orthorhombic ordered Sn0.25Si0.75O2 (space group Immm)
functional: MACE-MPA-0+D3(BJ) (machine-learned potential)
shear modulus (Hill average): 154.1 GPa
Young's modulus (Hill average): 386.5 GPa
highest zone-centre vibration of the computed cell: 932.5 cm⁻¹
energy of mixing from SnO2 and SiO2 in the P42/mnm structure: 116.7 meV/atom
Poisson's ratio (Hill average): 0.254
longitudinal speed of sound in a polycrystal: 9.614 km/s

rhombohedral Cu6Zn intermetallic (space group R-3m)
functional: PET-MAD-S 1.6 (machine-learned potential)
shear modulus (Hill average): 49.93 GPa
Young's modulus (Hill average): 132.6 GPa
elastic constant C11: 212.2 GPa
elastic constant C12: 87.16 GPa
elastic constant C13: 80.13 GPa
elastic constant C33: 232.2 GPa

cubic Fe3W intermetallic (space group Fm-3m)
functional: EAM (force field)
shear modulus (Hill average): 98.86 GPa
Young's modulus (Hill average): 261.6 GPa
highest zone-centre vibration of the computed cell: 273.2 cm⁻¹
energy of mixing from W and Fe in the Im-3m structure: -44.12 meV/atom
Poisson's ratio (Hill average): 0.323
longitudinal speed of sound in a polycrystal: 5.642 km/s

monoclinic FeCoNi4B6 (iron cobalt nickel boride) (space group Cm)
functional: PET-OMat-S (machine-learned potential)
shear modulus (Hill average): 119.3 GPa
Young's modulus (Hill average): 311.6 GPa
highest zone-centre vibration of the computed cell: 753.6 cm⁻¹
energy of mixing from CoNi2B3 and FeNi2B3 in the C2/m structure: -0.360 meV/atom

monoclinic ordered MgSi0.5Ge0.5N2 (space group Pc)
functional: SevenNet-l3i5+D3(BJ) (machine-learned potential)
shear modulus (Hill average): 90.83 GPa
Young's modulus (Hill average): 230.2 GPa
highest zone-centre vibration of the computed cell: 869.7 cm⁻¹
energy of mixing from MgGeN2 and MgSiN2 in the Pna21 structure: 6.989 meV/atom
Poisson's ratio (Hill average): 0.267
longitudinal speed of sound in a polycrystal: 8.668 km/s

monoclinic ordered Hg0.75Zn0.25Se0.5Te0.25S0.25 (space group Pm)
functional: Stillinger-Weber (force field)
shear modulus (Hill average): 20.21 GPa
Young's modulus (Hill average): 54.23 GPa
highest zone-centre vibration of the computed cell: 383.5 cm⁻¹
energy of mixing from Hg3ZnSe2Te2 and Hg3ZnSe2S2 in the Pm structure: 11.98 meV/atom
Poisson's ratio (Hill average): 0.342
longitudinal speed of sound in a polycrystal: 3.341 km/s

rhombohedral ordered Cd0.8Zn0.2Te (space group R3m)
functional: PET-OMAD-S (machine-learned potential)
shear modulus (Hill average): 15.20 GPa
Young's modulus (Hill average): 40.58 GPa
elastic constant C11: 63.65 GPa
elastic constant C12: 29.32 GPa
elastic constant C13: 27.83 GPa
elastic constant C33: 72.28 GPa

rhombohedral CdCoO2 (cadmium cobalt oxide) (space group R-3m)
functional: MACE-MPA-0 (machine-learned potential)
shear modulus (Hill average): 61.95 GPa
Young's modulus (Hill average): 163.8 GPa
elastic constant C11: 226.2 GPa
elastic constant C12: 109.0 GPa
elastic constant C13: 109.8 GPa
elastic constant C33: 273.6 GPa

monoclinic YSc4N5 (yttrium scandium nitride) (space group C2/m)
functional: PET-OMat-S+D3(BJ) (machine-learned potential)
shear modulus (Hill average): 148.5 GPa
Young's modulus (Hill average): 354.2 GPa

monoclinic ordered In0.4Ga0.4Al0.2P0.8As0.2 (space group Cm)
functional: PET-OMat-S+D3(BJ) (machine-learned potential)
shear modulus (Hill average): 38.56 GPa
Young's modulus (Hill average): 98.17 GPa
highest zone-centre vibration of the computed cell: 431.9 cm⁻¹
energy of mixing from Ga4AlP4As and In4AlP4As in the Cm structure: 11.29 meV/atom
Poisson's ratio (Hill average): 0.273
Vickers hardness (empirical estimate): 5.823 GPa

cubic ordered Zn0.25Hg0.75Te (space group P-43m)
functional: MACE-MPA-0 (machine-learned potential)
shear modulus (Hill average): 14.90 GPa
Young's modulus (Hill average): 39.34 GPa
energy of mixing from HgTe and ZnTe in the F-43m structure: 8.600 meV/atom
Poisson's ratio (Hill average): 0.320
longitudinal speed of sound in a polycrystal: 2.845 km/s
transverse speed of sound in a polycrystal: 1.464 km/s

monoclinic ordered Sn0.25Si1.25Ge0.5C (space group Pm)
functional: PET-MAD-S 1.6 (machine-learned potential)
shear modulus (Hill average): 68.77 GPa
Young's modulus (Hill average): 171.1 GPa
highest zone-centre vibration of the computed cell: 864.8 cm⁻¹
energy of mixing from SnSi5Ge6 and SnSi5C6 in the Pm structure: 387.7 meV/atom
Poisson's ratio (Hill average): 0.244
longitudinal speed of sound in a polycrystal: 6.978 km/s

rhombohedral P
functional: rev-vdW-DF2
remark: doubtful: differences from other cells or methods may come from unequal k-meshes, smearings or other settings
shear modulus (Hill average): 55.57 GPa
Young's modulus (Hill average): 129.7 GPa
elastic constant C11: 175.5 GPa
elastic constant C12: 61.84 GPa
elastic constant C13: 29.07 GPa
elastic constant C33: 68.69 GPa
measured: P (white, I-43m): shear modulus 1.77 GPa, Young's modulus 4.61 GPa

tetragonal ordered MgSn0.5Si0.5N2 (space group I-4)
functional: PET-OMAD-S (machine-learned potential)
shear modulus (Hill average): 70.80 GPa
Young's modulus (Hill average): 183.1 GPa
elastic constant C11: 220.8 GPa
elastic constant C12: 102.0 GPa
elastic constant C13: 127.0 GPa
elastic constant C33: 175.6 GPa

monoclinic SnGe5Se2Te4 (space group Cm)
functional: PBEsol
shear modulus (Hill average): 24.20 GPa
Young's modulus (Hill average): 60.49 GPa
Poisson's ratio (Hill average): 0.250

rhombohedral ordered Hf0.5Zr0.5NiSn (space group R3m)
functional: PET-OMat-S (machine-learned potential)
shear modulus (Hill average): 74.03 GPa
Young's modulus (Hill average): 184.4 GPa
elastic constant C11: 216.0 GPa
elastic constant C12: 69.30 GPa
elastic constant C13: 77.48 GPa
elastic constant C33: 207.5 GPa

tetragonal Fe2PtPd intermetallic (space group P4/mmm)
functional: EAM (force field)
shear modulus (Hill average): 58.47 GPa
Young's modulus (Hill average): 159.1 GPa
elastic constant C11: 293.2 GPa
elastic constant C12: 117.5 GPa
elastic constant C13: 169.8 GPa
elastic constant C33: 212.5 GPa

orthorhombic ordered Ga0.25Al0.75P0.25Sb0.75 (space group Amm2)
functional: PET-MAD-S 1.6 (machine-learned potential)
shear modulus (Hill average): 30.63 GPa
Young's modulus (Hill average): 77.85 GPa

cubic ordered Zn0.75Cd0.25O (space group P-43m)
functional: vdW-DF
remark: doubtful: the result may have an error that comes from the set-up or the analysis
shear modulus (Hill average): 17.97 GPa
Young's modulus (Hill average): 50.68 GPa
Poisson's ratio (Hill average): 0.410
longitudinal speed of sound in a polycrystal: 4.617 km/s
transverse speed of sound in a polycrystal: 1.803 km/s
elastic Debye temperature: 252.5 K

monoclinic ordered TaAs0.75P0.25 (space group C2)
functional: PET-MAD-S 1.6 (machine-learned potential)
shear modulus (Hill average): 97.56 GPa
Young's modulus (Hill average): 243.8 GPa
highest zone-centre vibration of the computed cell: 352.1 cm⁻¹
Poisson's ratio (Hill average): 0.249
longitudinal speed of sound in a polycrystal: 4.927 km/s
transverse speed of sound in a polycrystal: 2.848 km/s

rhombohedral Ti2CO (space group R-3m)
functional: MACE-MPA-0 (machine-learned potential)
shear modulus (Hill average): 117.8 GPa
Young's modulus (Hill average): 298.2 GPa
elastic constant C11: 391.3 GPa
elastic constant C12: 128.9 GPa
elastic constant C13: 124.3 GPa
elastic constant C33: 377.9 GPa

tetragonal ordered Hf0.5Zr0.5N (space group P4/mmm)
functional: PET-OMat-S (machine-learned potential)
shear modulus (Hill average): 131.7 GPa
Young's modulus (Hill average): 335.4 GPa
elastic constant C11: 413.2 GPa
elastic constant C12: 208.7 GPa
elastic constant C13: 118.7 GPa
elastic constant C33: 503.5 GPa

rhombohedral ScInO3 (scandium indium oxide) (space group R3c)
functional: SevenNet-l3i5+D3(BJ) (machine-learned potential)
shear modulus (Hill average): 65.72 GPa
Young's modulus (Hill average): 174.3 GPa
elastic constant C11: 275.1 GPa
elastic constant C12: 145.3 GPa
elastic constant C13: 116.8 GPa
elastic constant C33: 213.7 GPa

orthorhombic CaZrSi2 (calcium zirconium silicide) (space group Amm2)
functional: MACE-MPA-0 (machine-learned potential)
shear modulus (Hill average): 57.56 GPa
Young's modulus (Hill average): 139.7 GPa
Poisson's ratio (Hill average): 0.213
longitudinal speed of sound in a polycrystal: 6.353 km/s
transverse speed of sound in a polycrystal: 3.836 km/s
elastic Debye temperature: 465.9 K

rhombohedral ordered Cd0.75Zn0.25Te0.75Se0.25 (space group R3m)
functional: SevenNet-0 (machine-learned potential)
shear modulus (Hill average): 9.76 GPa
Young's modulus (Hill average): 26.81 GPa
highest zone-centre vibration of the computed cell: 162.0 cm⁻¹
energy of mixing from Cd3ZnSe4 and Cd3ZnTe4 in the P-43m structure: 7.189 meV/atom
Poisson's ratio (Hill average): 0.374
longitudinal speed of sound in a polycrystal: 2.979 km/s

orthorhombic FeTeSe (space group Pmn21)
functional: PET-OMat-S (machine-learned potential)
shear modulus (Hill average): 74.39 GPa
Young's modulus (Hill average): 183.3 GPa

monoclinic ordered Sb2Se1.5S0.5Te (space group Pm)
functional: PET-MAD-S 1.6+D3(BJ) (machine-learned potential)
shear modulus (Hill average): 19.24 GPa
Young's modulus (Hill average): 48.42 GPa
highest zone-centre vibration of the computed cell: 244.8 cm⁻¹
energy of mixing from Sb2Se2Te and Sb2S2Te in the R-3m structure: 0.095 meV/atom
Poisson's ratio (Hill average): 0.258

monoclinic Mo3GeSi5 (space group Cm)
functional: PET-OMAD-S (machine-learned potential)
shear modulus (Hill average): 152.5 GPa
Young's modulus (Hill average): 363.4 GPa
highest zone-centre vibration of the computed cell: 412.3 cm⁻¹

Cd2ZnHgSe4 (space group Pc)
functional: PET-MAD-S 1.6 (machine-learned potential)
shear modulus (Hill average): 17.06 GPa
Young's modulus (Hill average): 45.97 GPa
highest zone-centre vibration of the computed cell: 201.7 cm⁻¹
energy of mixing from CdHgSe2 and CdZnSe2 in the Pmn21 structure: 5.264 meV/atom

half-Heusler FeVSb
functional: r2SCAN
shear modulus (Hill average): 68.49 GPa
Young's modulus (Hill average): 181.8 GPa
elastic constant C11: 314.5 GPa
elastic constant C12: 105.4 GPa
elastic constant C44: 51.28 GPa
Poisson's ratio (Hill average): 0.327

cubic ordered Cd0.75Hg0.25Te (space group P-43m)
functional: PBEsol
shear modulus (Hill average): 14.09 GPa
Young's modulus (Hill average): 37.97 GPa
energy of mixing from HgTe and CdTe in the F-43m structure: 3.382 meV/atom
Poisson's ratio (Hill average): 0.348
longitudinal speed of sound in a polycrystal: 3.081 km/s
transverse speed of sound in a polycrystal: 1.489 km/s

cubic ordered Al0.125In0.125Ga0.75Sb (space group F-43m)
functional: PET-OMat-S (machine-learned potential)
shear modulus (Hill average): 26.45 GPa
Young's modulus (Hill average): 65.31 GPa
highest zone-centre vibration of the computed cell: 292.0 cm⁻¹
energy of mixing from AlGa3Sb4 and InGa3Sb4 in the P-43m structure: 2.492 meV/atom
Poisson's ratio (Hill average): 0.235
Vickers hardness (empirical estimate): 3.994 GPa